{"formula": "Sc4CO", "sg": "P2/m", "xc": "LDA", "remark": "doubtful: the cells may differ in a second way, such as a distortion that only some of them made, so their differences needn't come from the stated change", "N(E) within ~0.2 eV of E_F [states/eV per atom]": 1.009}
{"formula": "MgZnAl", "sg": "No. 216", "xc": "HSE", "N(E) within ~0.2 eV of E_F [states/eV per atom]": 0.304, "average band velocity magnitude at E_F [10⁵ m/s]": 11.49, "G_VRH [GPa]": 32.47, "E_Hill [GPa]": 81.53, "elastic constant C11 [GPa]": 92.43, "elastic constant C12 [GPa]": 37.11}
{"formula": "CaAu2AgZn2", "sg": "No. 164", "case": "(0001) in-plane biaxial strain of -3%, no out-of-plane cell relaxation", "xc": "HSE", "N(E) within ~0.2 eV of E_F [states/eV per atom]": 0.313, "strain energy [meV atom⁻¹]": 25.18, "average in-plane stress (tensile positive) [GPa]": -7.475}
{"formula": "Sc2RuCo3", "sg": "R-3m", "xc": "PBEsol+SOC", "N(E) within ~0.2 eV of E_F [states/eV per atom]": 1.193, "highest spin moment of any atom [μB]": 0.793, "highest atom-resolved orbital moment m_L in absolute value [μB]": 0.058}
{"formula": "Ti2MoGa", "sg": "No. 123", "case": "same cell size and shape as Ti2MoAl", "xc": "HSE", "N(E) within ~0.2 eV of E_F [states/eV per atom]": 0.411}
{"formula": "CoGa2", "sg": "No. 123", "xc": "HSE", "N(E) within ~0.2 eV of E_F [states/eV per atom]": 0.401, "average band velocity magnitude at E_F [10⁵ m/s]": 7.046}
{"formula": "Pd3In", "sg": "Pm-3m", "xc": "LDA", "N(E) within ~0.2 eV of E_F [states/eV per atom]": 0.809, "average band velocity magnitude at E_F [10⁵ m/s]": 3.594}
{"formula": "Hf4AsGaN2", "sg": "No. 187", "case": "same cell size and shape as Hf4AuGaN2", "xc": "r²SCAN", "N(E) within ~0.2 eV of E_F [states/eV per atom]": 0.348}
{"formula": "MgRh2PdB", "sg": "No. 123", "xc": "LDA", "N(E) within ~0.2 eV of E_F [states/eV per atom]": 0.873}
{"formula": "Mo3V", "sg": "Cmcm", "xc": "vdW-DF-C09", "N(E) within ~0.2 eV of E_F [states/eV per atom]": 0.561}
{"formula": "V3W2Al", "sg": "P4/mmm", "xc": "BEEF-vdW", "N(E) within ~0.2 eV of E_F [states/eV per atom]": 0.789}
{"formula": "VCu5", "sg": "No. 65", "xc": "GGA-PBEsol", "remark": "not the ground state", "N(E) within ~0.2 eV of E_F [states/eV per atom]": 0.726, "spin polarisation in the vicinity of the Fermi level [%]": 23.80, "G_VRH [GPa]": 55.24, "E_Hill [GPa]": 148.7, "highest spin moment of any atom [μB]": 1.542, "Hill-averaged Poisson ratio": 0.346}
{"formula": "TiAgGa2", "sg": "No. 123", "xc": "r²SCAN", "N(E) within ~0.2 eV of E_F [states/eV per atom]": 0.414, "average band velocity magnitude at E_F [10⁵ m/s]": 5.105}
{"formula": "ZrGa2", "sg": "No. 63", "xc": "r²SCAN", "N(E) within ~0.2 eV of E_F [states/eV per atom]": 0.537}
{"formula": "PdNi2Ge4", "sg": "No. 166", "case": "under biaxial strain of +1.5% in the (0001) plane", "xc": "vdW-DF-C09", "N(E) within ~0.2 eV of E_F [states/eV per atom]": 0.353}
{"formula": "Ta3Zr3CN2", "sg": "No. 156", "case": "same cell size and shape as Ta3Nb3CN2", "xc": "HSE", "N(E) within ~0.2 eV of E_F [states/eV per atom]": 0.377}
{"formula": "Cu2GeS2Se", "sg": "No. 44", "xc": "r²SCAN+D3(BJ)-ATM", "N(E) within ~0.2 eV of E_F [states/eV per atom]": 0.035}
{"formula": "CaAu2GaAl", "sg": "No. 119", "xc": "HSE", "N(E) within ~0.2 eV of E_F [states/eV per atom]": 0.406}
{"formula": "VW", "sg": "No. 221", "xc": "BEEF-vdW", "N(E) within ~0.2 eV of E_F [states/eV per atom]": 0.863, "average band velocity magnitude at E_F [10⁵ m/s]": 5.524, "directionally averaged bare plasma frequency [eV]": 7.572, "direction-averaged ρλ [10⁻¹⁶ Ω m²]": 5.802}
{"formula": "NiRh2", "sg": "No. 71", "xc": "HSE12s", "N(E) within ~0.2 eV of E_F [states/eV per atom]": 0.934, "average band velocity magnitude at E_F [10⁵ m/s]": 3.734}
{"formula": "Hf2VS3Se3", "sg": "No. 156", "case": "same cell size and shape as Hf2SnS3Se3", "xc": "vdW-DF-C09", "N(E) within ~0.2 eV of E_F [states/eV per atom]": 0.479, "spin polarisation in the vicinity of the Fermi level [%]": 83.50, "highest spin moment of any atom [μB]": 1.498}
{"formula": "niobium monoxide", "sg": "No. 129", "xc": "WC", "N(E) within ~0.2 eV of E_F [states/eV per atom]": 0.731, "average band velocity magnitude at E_F [10⁵ m/s]": 3.349}
{"formula": "iridium", "sg": "No. 139", "xc": "WC", "N(E) within ~0.2 eV of E_F [states/eV per atom]": 1.187, "average band velocity magnitude at E_F [10⁵ m/s]": 6.554}
{"formula": "GeSb", "sg": "Fm-3m", "xc": "HSE", "N(E) within ~0.2 eV of E_F [states/eV per atom]": 0.446}
{"formula": "Ti2S2SeTe", "sg": "No. 156", "xc": "LDA", "N(E) within ~0.2 eV of E_F [states/eV per atom]": 0.392}
{"formula": "Ir6SiGe", "sg": "I-42m", "case": "+2.25% uniaxial strain along [001]", "xc": "GGA-PBEsol", "N(E) within ~0.2 eV of E_F [states/eV per atom]": 0.550, "strain energy [meV atom⁻¹]": 7.983, "σ (uniaxial, tension positive) [GPa]": 8.119}
{"formula": "Ag2CuSbTe4", "sg": "I-42m", "xc": "mBEEF", "N(E) within ~0.2 eV of E_F [states/eV per atom]": 0.375}
{"formula": "TiCu3", "sg": "No. 194", "case": "same cell size and shape as TiRh3", "xc": "HSE", "N(E) within ~0.2 eV of E_F [states/eV per atom]": 0.700}
{"formula": "YCo2BSi", "sg": "No. 107", "case": "same cell size and shape as ScCo2BSi", "xc": "r²SCAN", "N(E) within ~0.2 eV of E_F [states/eV per atom]": 0.346, "directionally averaged bare plasma frequency [eV]": 5.062, "unscreened plasma energy in the basal plane [eV]": 4.220, "c-axis Drude plasma frequency [eV]": 6.423, "direction-averaged ρλ [10⁻¹⁶ Ω m²]": 11.31, "basal-plane ρλ [10⁻¹⁶ Ω m²]": 15.18}
{"formula": "VAu", "sg": "No. 51", "case": "same cell size and shape as VPt", "xc": "mBEEF", "remark": "doubtful: the cell isn't fully relaxed", "N(E) within ~0.2 eV of E_F [states/eV per atom]": 0.862, "average band velocity magnitude at E_F [10⁵ m/s]": 3.012}
{"formula": "Ru2Pt", "sg": "No. 139", "xc": "SOGGA", "N(E) within ~0.2 eV of E_F [states/eV per atom]": 0.867, "average band velocity magnitude at E_F [10⁵ m/s]": 5.486, "directionally averaged bare plasma frequency [eV]": 7.763, "unscreened plasma energy in the basal plane [eV]": 8.529, "c-axis Drude plasma frequency [eV]": 5.941, "direction-averaged ρλ [10⁻¹⁶ Ω m²]": 5.338}
{"formula": "Nb2AlSb3", "sg": "No. 115", "xc": "GGA-PBEsol", "N(E) within ~0.2 eV of E_F [states/eV per atom]": 0.242, "G_VRH [GPa]": 85.64, "E_Hill [GPa]": 209.6, "elastic constant C11 [GPa]": 213.8, "elastic constant C12 [GPa]": 92.75, "elastic constant C13 [GPa]": 63.61}